compound & symmetry & functional & valence spin splitting [meV] & conduction spin splitting [meV] \\
\hline
CaIn2TiO6 (calcium indium titanium oxide) & R3, rhombohedral & r2SCAN+SOC & 6 & 0.00 \\